{"compound": "orthorhombic InPS4", "space_group": "Cmcm", "method": "optB86b-vdW", "net spin moment [μB/atom]": 0.00}
{"compound": "orthorhombic CuMnLi3As2", "space_group": "Pmm2", "method": "DFT (r2SCAN)", "net spin moment [μB/atom]": 0.00}
{"compound": "tetragonal zinc diphosphide", "space_group": "P4_32_12", "method": "DFT (r2SCAN)", "net spin moment [μB/atom]": 0.00}
{"compound": "hexagonal AlMgY", "space_group": "P-62m", "method": "DFT-PBEsol", "net spin moment [μB/atom]": 0.00}
{"compound": "BaSrAu2Si2", "space_group": "P-6m2", "method": "DFT (r2SCAN)", "net spin moment [μB/atom]": 0.00}
{"compound": "monoclinic yttrium oxytungstate", "space_group": "C2/c", "method": "r2SCAN+rVV10", "net spin moment [μB/atom]": 0.00}
{"compound": "RbSO2F", "space_group": "P21/m", "method": "DFT (r2SCAN)", "net spin moment [μB/atom]": 0.00}
{"compound": "orthorhombic TaHgS2", "space_group": "Pmc2_1", "method": "rev-vdW-DF2", "net spin moment [μB/atom]": 0.00}
{"compound": "CaTa2O6", "space_group": "Immm", "method": "DFT (r2SCAN)", "net spin moment [μB/atom]": 0.00}
{"compound": "TiWSb2O8", "space_group": "P1", "method": "r2SCAN+rVV10", "net spin moment [μB/atom]": 0.00}
{"compound": "hexagonal AlCr2VC2", "space_group": "P6_3/mmc", "method": "DFT (r2SCAN)", "net spin moment [μB/atom]": 0.58}
{"compound": "orthorhombic barium orthotitanate", "space_group": "Cmcm", "method": "DFT (r2SCAN)", "net spin moment [μB/atom]": 0.00}
{"compound": "tetragonal BaCl4", "space_group": "I4_1/amd", "method": "r2SCAN+rVV10", "net spin moment [μB/atom]": 0.00}
{"compound": "LuTaCN", "space_group": "P4/nmm", "method": "DFT (LDA)", "net spin moment [μB/atom]": 0.00}
{"compound": "orthorhombic Bi3Ti3KTe", "space_group": "Fmmm", "method": "DFT (r2SCAN)", "net spin moment [μB/atom]": 0.00}
{"compound": "monoclinic LaNaGeSe4", "space_group": "P2_1", "method": "r2SCAN+rVV10", "net spin moment [μB/atom]": 0.00}
{"compound": "cubic Th12Y3P16", "space_group": "Im-3m", "method": "DFT (r2SCAN)", "net spin moment [μB/atom]": 0.00}
{"compound": "tetragonal BiAuBaLiAs", "space_group": "P4/nmm", "method": "DFT (r2SCAN)", "net spin moment [μB/atom]": 0.00}
{"compound": "tetragonal vanadium diboride", "space_group": "I4_1/amd", "method": "DFT (r2SCAN)", "net spin moment [μB/atom]": 0.00}
{"compound": "InBr", "space_group": "P213", "method": "HSE06+D3", "net spin moment [μB/atom]": 0.00}
{"compound": "cubic Cu4HfLi", "space_group": "F-43m", "method": "DFT (r2SCAN)", "net spin moment [μB/atom]": 0.00}
{"compound": "monoclinic Tl4BSe2SCl", "space_group": "Cm", "method": "DFT (r2SCAN)", "net spin moment [μB/atom]": 0.00}
{"compound": "khatyrkite (copper dialuminide)", "method": "r2SCAN+rVV10", "net spin moment [μB/atom]": 0.00}
{"compound": "KScTe2", "space_group": "P3m1", "method": "r2SCAN+rVV10", "net spin moment [μB/atom]": 0.00}
{"compound": "orthorhombic CuLa4LiO8", "space_group": "Cmmm", "method": "hybrid DFT (HSE06)", "net spin moment [μB/atom]": 0.00}
{"compound": "triclinic CoLi2IO6", "space_group": "P-1", "method": "r2SCAN+U", "net spin moment [μB/atom]": 0.00}
{"compound": "orthorhombic AlNaCs2P2", "space_group": "Ibam", "method": "vdW-DF3-opt2", "net spin moment [μB/atom]": 0.00}
{"compound": "trigonal ZnLiKS2", "space_group": "P3m1", "method": "DFT (r2SCAN)", "net spin moment [μB/atom]": 0.00}
{"compound": "trigonal RhLuCl6", "space_group": "P312", "method": "rev-vdW-DF2", "net spin moment [μB/atom]": 0.00}
{"compound": "hexagonal Mg4SrBa", "space_group": "P6_3mc", "method": "DFT (r2SCAN)", "net spin moment [μB/atom]": 0.00}
{"compound": "tetragonal Ti3MgON3", "space_group": "P4/mmm", "method": "DFT (r2SCAN)", "net spin moment [μB/atom]": 0.00}
{"compound": "NiBi6Br", "space_group": "Cm", "method": "r2SCAN+rVV10", "net spin moment [μB/atom]": 0.00}